clean m-HfO2(-111), O atom (bonded to C, and to Hf of the surface) of intact adsorbed CF3COOH, adsorbed at a surface density of 0.76 × 10¹⁴ per cm² by r2SCAN ΔSCF on r2SCAN+rVV10 geometries (remark: its lab check passed, but had no case like this; at best metastable, as a reacted form is lower; a bond of the surface opens) -> binding energy Eb of the oxygen 1s level with respect to the vacuum level of the surface without adsorbates (calibrated to one measured line) 536.72 eV, O 1s CLS relative to the substrate component 1.24 eV, O 1s initial-state shift vs. the substrate line 0.14 eV, O 1s core-level shift from the substrate line (final-state part only) 1.10 eV